baddeleyite-type hafnium oxide, point defect Li_Hf, μ_tot(q = +1) = 2 μB, μ_tot(q = 0) = 1 μB; HISS (remark: the same atoms are lower as another defect; from an extrapolated curve; such barriers missed their lab check, and real ones can be far lower); classical activation energy for electron capture at charge +1, from the CC diagram 2.16 eV; E_b (Marcus), electron capture, q = +1 2.18 eV